First-principles data

GGA-PBEsol predicts that the (001) surface of Ba2 Hf1 O4 [I4/mmm] (13.3 Å film) (remark: doubtful) has a CBM depth below vacuum of 1.06 eV.
HSE06+D3 gives a sheet of In2TeSe [Cm] (1 layer) (remark: doubtful) a CBM depth below vacuum of 3.55 eV.
r²SCAN gives a freestanding sheet of Ag1 P2 S6 V1 (remark: not the ground state; doubtful: the run may have ended in a false, metastable or unconverged electronic or spin state) a CBM depth below vacuum of 5.86 eV.
r²SCAN gives the (11-20) surface of Hg1 O3 Pb1 [R-3] (11.6 Å film) a CBM depth below vacuum of 6.43 eV.
r²SCAN gives the (11-20) surface of Hg4 Se2 Te3 Zn1 [R3m] (6.6 Å film) a CBM depth below vacuum of 4.17 eV.
HSEsol predicts that the (100) surface of Cs1 F5 Pb2 [I4/mmm] (11.8 Å film) (remark: doubtful: the cell's symmetry or starting geometry may have kept it from a lower structure) has a CBM depth below vacuum of 1.20 eV.
MS0 gives the (001) surface of perovskite CaPbO3 (11.3 Å film) a CBM depth below vacuum of 5.16 eV.
rev-vdW-DF2 predicts that a freestanding sheet of Ga1 In1 Se2 [P3m1] (1 layer) (remark: doubtful) has a CBM depth below vacuum of 4.55 eV.
TM gives the (110) surface of Cs1 Li1 O4 Se1 [F-43m] (14.4 Å film) a CBM depth below vacuum of 2.63 eV.
MGGAC gives a freestanding sheet of Br6 Sn1 Zr1 [C2/m] (2 layers) a CBM depth below vacuum of 4.50 eV.
r²SCAN gives the (001) surface of Ca2 O5 W1 [C2] (10.7 Å film) a CBM depth below vacuum of 1.71 eV.
r2SCAN+rVV10 gives a sheet of Pb2HgO2Cl2 [C2/m] (2 layers) a CBM depth below vacuum of 3.28 eV.
TM gives a freestanding sheet of C1 Cl2 Lu2 [R-3m] (2 layers) a CBM depth below vacuum of 4.76 eV.
r²SCAN predicts that a sheet of Pt2S3Se [P2/m] (1 layer) has a CBM depth below vacuum of 4.51 eV.
r²SCAN predicts that the (010) surface of Mg1 Te2 [Pnnm] (14.1 Å film) has a CBM depth below vacuum of 3.99 eV.
r²SCAN gives the (101) surface of AuGaSe2 [P42/m] (8.8 Å film) a CBM depth below vacuum of 3.80 eV.